{"compound": "YB2C2(1 0 1) slab", "space_group": "I4/mcm", "system": "10.6-Å-thick slab", "method": "DFT-HSE06", "remark": "doubtful: it includes the strain energy of another functional's geometry", "surface energy [J/m²]": 1.80}
{"compound": "SrRuGa", "space_group": "P4/nmm", "system": "(101) surface, 15.1 Å film", "method": "DFT-HSE06", "density of states within about 0.2 eV of the Fermi level [states/eV per atom]": 0.345}